Computed values

formula & system & method & remark & result \\
\hline
bare Si(100), with buckled dimers (p(2×2)) & Sn atom (in Cl2Sn; bonded to 2 Cl, and to Si of the surface) of reacted SnCl4 (split into Cl2Sn (on Si) and 2 × Cl (on Si)), coverage 0.85 per nm² & HSE06 ΔSCF on r2SCAN+rVV10 geometries & not checked against measurements; other products may be lower; less sure, as electrons probably drifted into a level that the hole pulls down & EB(Sn 3d5/2) − EB(Sn 3d5/2 of Sn bonded to 4 Cl in gas-phase SnCl4) -3.08 eV \\
α-cristobalite SiO2 (101) with silanol number αOH = 4.9 nm⁻² (single silanols) & Sn atom (in C6H20HfN3O3Sn; bonded to O and 3 N) of the adsorbed product of the step Hf-O-H* + Sn(NMe2)4 → Hf-O-Sn(NMe2)3* + HNMe2 (earlier: HfCl4 binds at O-H and loses Cl as HCl, then H2O replaces the grafted group's Cl with OH, releasing HCl (three times)), 0.61 nm⁻² coverage & HSE06 ΔSCF on r2SCAN+rVV10 geometries & not checked against measurements; the product may have lower forms & core-level Sn 3d5/2 binding-energy shift (relative to Sn bonded to 4 N in gaseous Sn(NMe2)4) 0.94 eV \\